Computed values

amorphous In-Ga-Zn oxide (In:Ga:Zn = 2:3:1), O atom (bonded to 1 In and 2 Ga; 3.19 Å from the defect) at interstitial H (charge +1; as a hydroxyl; nearest metals Ga at 2.5 Å, In at 2.6 Å, In at 2.8 Å, In at 2.8 Å and In at 3.1 Å) by r2SCAN (remark: such values missed their lab check; a learned potential made the glass) => oxygen-17 quadrupolar coupling C_Q 4.95 MHz, quadrupole asymmetry parameter η 0.54
amorphous Ga$_2$O$_3$ (a-Ga$_2$O$_3$), O atom (bonded to 3 Ga; 2.41 Å from the defect) at interstitial H (charge -1; as H on metal; nearest metals Ga at 1.6 Å, Ga at 2.0 Å, Ga at 2.7 Å, Ga at 2.9 Å and Ga at 2.9 Å) by r2SCAN (remark: such values missed their lab check; a learned potential made the glass; usually not the lowest form at this charge) => oxygen-17 quadrupolar coupling C_Q 5.56 MHz, quadrupole asymmetry parameter η 0.26
amorphous In-Ga-Zn oxide (In:Ga:Zn = 10:1:1), O atom (bonded to 3 In and 2 Zn; to 3 In and 1 Zn without the defect; 3.06 Å from the defect) at interstitial H (charge -1; as a hydroxyl; nearest metals Ga at 2.4 Å, In at 2.6 Å, In at 2.7 Å, In at 2.7 Å and In at 3.2 Å) by LAK on r2SCAN geometries (remark: such values missed their lab check; a learned potential made the glass; metals trap two of the electrons, and in HSE06 such forms are almost never as stable as charge +1; includes a lasting rearrangement of the glass; the sign means little, as η is near 1) => oxygen-17 quadrupolar coupling C_Q -1.88 MHz
amorphous indium gallium zinc oxide with an atomic ratio of In:Ga:Zn = 2:1:2, O atom (bonded to 1 In and 2 Ga; 3.97 Å from the defect) at interstitial H (charge -1; as H on metal; nearest metals In at 1.8 Å, In at 2.0 Å, Zn at 2.4 Å, Zn at 2.7 Å and In at 3.2 Å) by r2SCAN (remark: such values missed their lab check; a learned potential made the glass; usually not the lowest form at this charge) => oxygen-17 quadrupolar coupling C_Q 5.02 MHz, quadrupole asymmetry parameter η 0.66
amorphous ternary oxide containing gallium and zinc in a mole ratio of 1 to 5, O atom (bonded to 4 Zn; 3.08 Å from the defect) at an O vacancy holding two H (charge +2; as one H on metal and a hydroxyl; the missing O was bonded to 1 Ga and 3 Zn; nearest metals Ga at 1.7 Å, Zn at 2.1 Å, Zn at 2.1 Å, Zn at 2.3 Å and Zn at 3.4 Å) by r2SCAN (remark: such values missed their lab check; a learned potential made the glass) => oxygen-17 quadrupolar coupling C_Q -1.38 MHz, quadrupole asymmetry parameter η 0.77
amorphous ternary oxide containing indium and zinc in a mole ratio of 2 to 1, O atom (bonded to 2 In and 2 Zn; 3.94 Å from the defect) at interstitial H (charge +1; as a hydroxyl; nearest metals In at 2.5 Å, In at 2.6 Å, Zn at 2.7 Å, In at 2.8 Å and Zn at 2.9 Å) by r2SCAN (remark: such values missed their lab check; a learned potential made the glass; the sign means little, as η is near 1) => oxygen-17 quadrupolar coupling C_Q -2.01 MHz, quadrupole asymmetry parameter η 0.92
amorphous ternary oxide containing indium and gallium in a mole ratio of 3 to 1, O atom (bonded to 2 In and 1 Ga; 2.80 Å from the defect) at an O vacancy holding one H (charge -1; as H on metal; the missing O was bonded to 2 In and 2 Ga; nearest metals Ga at 1.8 Å, In at 2.3 Å, In at 2.6 Å, Ga at 3.4 Å and Ga at 3.5 Å) by HSE06 on r2SCAN geometries (remark: such values missed their lab check; a learned potential made the glass; the structure isn't a minimum in HSE06; it may ionize in a larger cell; metals trap two of the electrons, and in HSE06 such forms are almost never as stable as charge +1; includes a lasting rearrangement of the glass) => oxygen-17 quadrupolar coupling C_Q 5.31 MHz
amorphous InGaZnO4 (cooled at 3 K/ps), O atom (bonded to 3 In and 1 Ga; 2.77 Å from the defect) at an O vacancy holding one H (charge +1; as H on metal; the missing O was bonded to 1 In, 1 Ga and 1 Zn; nearest metals Zn at 1.8 Å, In at 2.0 Å, Ga at 2.5 Å, Ga at 3.3 Å and In at 3.7 Å) by LAK on r2SCAN geometries (remark: such values missed their lab check; a learned potential made the glass) => oxygen-17 quadrupolar coupling C_Q -1.50 MHz
amorphous ternary oxide containing indium and zinc in a mole ratio of 5 to 1, O atom (bonded to 4 In; 2.47 Å from the defect) at interstitial H (charge -1; as H on metal; nearest metals In at 1.8 Å, In at 1.9 Å, In at 2.1 Å, Zn at 3.1 Å and In at 3.4 Å) by LAK on r2SCAN geometries (remark: such values missed their lab check; a learned potential made the glass; the structure isn't a minimum in HSE06; usually not the lowest form at this charge) => oxygen-17 quadrupolar coupling C_Q -2.07 MHz
amorphous ternary oxide containing indium and zinc in a mole ratio of 1 to 2, O atom (bonded to 2 In and 3 Zn at 1.97 to 2.53 Å), defect-free quenched configuration #7 by r2SCAN (remark: such values missed their lab check; a learned potential made the glass) => oxygen-17 quadrupolar coupling C_Q -2.42 MHz, quadrupole asymmetry parameter η 0.40
amorphous In-Ga-Zn oxide (In:Ga:Zn = 5:1:6), O atom (bonded to 2 In and 2 Zn at 2.00 to 2.52 Å), defect-free, quenched sample 6 by r2SCAN (remark: such values missed their lab check; a learned potential made the glass) => oxygen-17 quadrupolar coupling C_Q 6.41 MHz, quadrupole asymmetry parameter η 0.06
amorphous ternary oxide containing indium and gallium in a mole ratio of 1 to 2, O atom (bonded to 1 In and 2 Ga; 2.70 Å from the defect) at an O vacancy holding one H (charge +1; as H on metal; the missing O was bonded to 3 Ga; nearest metals Ga at 1.9 Å, Ga at 1.9 Å, Ga at 2.6 Å, In at 3.2 Å and Ga at 3.3 Å) by HSE06 on r2SCAN geometries (remark: such values missed their lab check; a learned potential made the glass) => oxygen-17 quadrupolar coupling C_Q 4.86 MHz
amorphous indium gallium zinc oxide with an atomic ratio of In:Ga:Zn = 2:1:3, O atom (bonded to 1 In and 3 Zn at 1.90 to 2.19 Å), defect-free quenched configuration #5 by HSE06 on r2SCAN geometries (remark: such values missed their lab check; a learned potential made the glass) => oxygen-17 quadrupolar coupling C_Q 3.93 MHz
amorphous In$_2$O$_3$ (a-In$_2$O$_3$), O atom (neighbours In at 2.15 Å (which has 6 O), In at 2.16 Å (5 O), In at 2.19 Å (5 O), In at 2.33 Å (4 O); 2.47 Å from the defect) at an O vacancy holding two H (charge 0; as two H on metals; the missing O was bonded to 4 In; nearest metals In at 2.0 Å, In at 2.2 Å, In at 2.3 Å, In at 2.4 Å and In at 3.3 Å) by HSE06 on r2SCAN geometries (remark: such values missed their lab check; a learned potential made the glass) => oxygen-17 quadrupolar coupling C_Q 2.57 MHz, quadrupole asymmetry parameter η 0.47
amorphous indium gallium zinc oxide with an atomic ratio of In:Ga:Zn = 1:3:2, O atom (bonded to 2 Ga and 1 Zn; 2.77 Å from the defect) at interstitial H (charge +1; as a hydroxyl; nearest metals Ga at 2.4 Å, In at 2.6 Å, Ga at 2.7 Å, Zn at 2.9 Å and Ga at 3.2 Å) by r2SCAN (remark: such values missed their lab check; a learned potential made the glass; the sign means little, as η is near 1) => oxygen-17 quadrupolar coupling C_Q -4.50 MHz, quadrupole asymmetry parameter η 0.94
amorphous indium gallium zinc oxide with an atomic ratio of In:Ga:Zn = 4:2:3, O atom (bonded to 2 In and 2 Zn; 2.64 Å from the defect) at an O vacancy (charge +2; the missing O was bonded to 2 In, 1 Ga and 1 Zn; nearest metals In at 2.1 Å, Zn at 2.3 Å, Ga at 2.5 Å, In at 2.7 Å and In at 3.4 Å) by r2SCAN (remark: such values missed their lab check; a learned potential made the glass) => oxygen-17 quadrupolar coupling C_Q 3.24 MHz, quadrupole asymmetry parameter η 0.15